Computed values

| Crystal | Space group | System | Theory | Remark | Result |
|---|---|---|---|---|---|
| ZnInGaO4 | R3m | boron-on-indium substitution, ordered model, charge state 0, off-center B after relaxation, akin to a vacancy–interstitial complex, defect density 1e20 cm^-3 | PBEsol (partly with r²SCAN force constants) + T-matrix and Boltzmann transport | the same calculation in r2SCAN missed its lab check; the real, disordered material conducts heat much less well | lattice thermal conductivity along the c axis at room temperature 12.9 W/mK |
| 4H-SiC | P63mc | Fe on Si's site, 4H polytype, hexagonal (h) Si site, charge +2, 2 unpaired electrons, no free-carrier scattering, 1e20 defects/cm³, averaged over directions | HSE06 (partly with r²SCAN force constants) + T-matrix and Boltzmann transport | the same calculation in r2SCAN missed its lab check on dopants that give free carriers; leaves out scattering by the defect's spin or reorientation; from a small supercell, whose images affect the defect strongly | κL (300 K, defect mass perturbation only) 304 W/mK |
| InN | - | tantalum-on-indium substitution, direction-averaged, q = +2, n_def = 1e20 cm⁻³, carrier-phonon scattering not included | r²SCAN + T-matrix and Boltzmann transport | this method missed its lab check on dopants that give free carriers; the defect's scattering is probably a little low | lattice contribution to thermal conductivity at room temperature including boundary scattering with Lb = 20 nm 10.4 W/mK; lattice contribution to thermal conductivity at room temperature including boundary scattering with Lb = 100 nm 24.3 W/mK; lattice contribution to thermal conductivity at room temperature including boundary scattering with Lb = 1000 nm 46.3 W/mK |
| MgO | - | iron in an interstitial position, q = +3, 5 unpaired spins, without phonon-carrier scattering | r²SCAN + T-matrix and Boltzmann transport | this method missed its lab check on dopants that give free carriers; the defect's scattering is probably a little low; leaves out scattering by the defect's spin or reorientation | κL at room temperature with 1 × 10¹⁷ defects/cm³ 53.7 W/mK; phonon thermal conductivity at room temperature and a defect density of 1 × 10¹⁸ cm⁻³ 53.0 W/mK; lattice thermal conductivity κl (300 K, 1e19 defects/cm³) 48.0 W/mK; κL at room temperature with 1 × 10²⁰ defects/cm³ 29.8 W/mK; lattice thermal conductivity κL (300 K, 1e21 defects/cm³) 11.4 W/mK |